| compound | space group | case | theory | result |
|---|---|---|---|---|
| In3Ga3P2As4 | #156 | cadmium substitutional on indium (next to 4 P), site fraction 1/9 | r²SCAN | cell length a 4.089 angstrom; lattice parameter c 20.41 angstrom; average distance from the dopant site to its 4 nearest neighbors 2.539 angstrom; ΔV_atom/V_atom -0.231 % |
| CuGa4Al | #140 | indium substitutional on aluminum, site fraction 1/4 | r²SCAN | cell length a 6.315 angstrom; lattice parameter c 10.15 angstrom; average distance from the dopant site to its 10 nearest neighbors 2.831 angstrom; ΔV_atom/V_atom 2.816 % |
| CaCu2O3 | #59 | scandium substitutional on copper, with 12.5% scandium | r²SCAN | cell length a 3.941 angstrom; b-axis length 11.09 angstrom; lattice parameter c 3.308 angstrom; average distance from the dopant site to its 4 nearest neighbors 2.070 angstrom; ΔV_atom/V_atom -2.000 % |
| La2AsSe | #141 | tin substitutional on arsenic, site fraction 1/8 | r²SCAN | cell length a 6.177 angstrom; lattice parameter c 12.38 angstrom; average distance from the dopant site to its 6 nearest neighbors 3.143 angstrom; ΔV_atom/V_atom 1.425 % |
| Pt2Ag3 | #166 | copper substitutional on silver (next to 6 Ag and 6 Pt), site fraction 1/21 | r²SCAN | cell length a 2.802 angstrom; lattice parameter c 35.40 angstrom; average distance from the dopant site to its 12 nearest neighbors 2.790 angstrom; ΔV_atom/V_atom -0.831 % |
| Ta5Nb3W8 | #35 | - | r²SCAN | cell length a 3.223 angstrom; b-axis length 4.589 angstrom; lattice parameter c 36.29 angstrom |
| CdSn4Se5 | #139 | - | r²SCAN | cell length a 4.238 angstrom; lattice parameter c 29.79 angstrom; volumetric mass density 6.096 g cm⁻³; avg. NN distance rNN 2.823 angstrom; minimum atomic pair distance r_min 2.758 angstrom |
| red lead (Pb3O4) | #55 | - | HSE06 | cell length a 7.147 angstrom; b-axis length 9.945 angstrom; lattice parameter c 3.439 angstrom |
| BiSeO | #139 | fluorine substitutional on oxygen, site fraction 1/10 | r²SCAN | cell length a 4.018 angstrom; lattice parameter c 15.46 angstrom; average distance from the dopant site to its 4 nearest neighbors 2.523 angstrom; ΔV_atom/V_atom 0.600 % |
| NaCrSe2 | #164 | - | r²SCAN | cell length a 3.748 angstrom; lattice parameter c 6.839 angstrom |
| PdSnS4 | #10 | - | r2SCAN+D3(BJ) | cell length a 5.509 angstrom; b-axis length 3.608 angstrom; lattice parameter c 6.192 angstrom; lattice angle β of the conventional cell 90.85 deg |
| Sc4In2AlN7 | #8 | - | r²SCAN | cell length a 13.86 angstrom; b-axis length 3.182 angstrom; lattice parameter c 7.771 angstrom |
| ZrTiSe4 | #10 | nitrogen substitutional on selenium (next to 2 Ti and 1 Zr), site fraction 1/16 | r2SCAN+D3(BJ) | cell length a 6.028 angstrom; b-axis length 3.641 angstrom; lattice parameter c 6.305 angstrom; average distance from the dopant site to its 3 nearest neighbors 1.966 angstrom; ΔV_atom/V_atom -2.577 % |
| RbKPdBr4 | #47 | barium substitutional on rubidium, site fraction 1/8 | r²SCAN | cell length a 4.406 angstrom; b-axis length 7.432 angstrom; lattice parameter c 7.569 angstrom; average distance from the dopant site to its 8 nearest neighbors 3.341 angstrom; ΔV_atom/V_atom -1.266 % |
| CaPtSn | #189 | - | r²SCAN | cell length a 7.402 angstrom; lattice parameter c 4.186 angstrom; volumetric mass density 8.876 g cm⁻³; avg. NN distance rNN 2.878 angstrom; minimum atomic pair distance r_min 2.801 angstrom |
| CdGa5Al5O16 | #8 | - | HSE06 | cell length a 10.07 angstrom; b-axis length 5.832 angstrom; lattice parameter c 9.842 angstrom |